Simulation summary

1. Hf2Fe2Co5 (#69): r2SCAN atomic volume 13.1 Å3/atom
2. Mn6Ga5 (P63/mmc): r2SCAN average atomic basin volume of manganese from Bader analysis 12.9 Å3, average atomic basin volume of gallium from Bader analysis 17.0 Å3
3. Ca4Y3S8 (#12): r2SCAN elastic modulus c44 33.5 GPa, elastic modulus c55 35.6 GPa, elastic modulus c66 36.3 GPa, elastic modulus c15 -2.4 GPa, elastic modulus c25 0.4 GPa, elastic modulus c35 -2.1 GPa
4. Ra4SrBr10 (I4/m): r²SCAN+rVV10 average Bader charge of Ra 1.61 e, average Bader charge of Sr 1.64 e, average Bader charge of Br -0.81 e
5. LaCo2SnN (Cmcm): r2SCAN nearest-neighbour Co–N distance 1.76 Å, nearest-neighbour Co–Sn distance 2.60 Å, nearest-neighbour La–N distance 2.74 Å
6. UBr2Cl2 (#12): r²SCAN+rVV10 nearest-neighbour U–Br distance 2.65 Å, nearest-neighbour U–Cl distance 2.72 Å
7. AgPSe3 (#12): HSE06 computed E_gap 1.53 eV
8. ScTi3Zn4 (P4/mmm): r2SCAN average Bader charge of Sc 1.42 e, average Bader charge of Ti 1.05 e, average Bader charge of Zn -1.14 e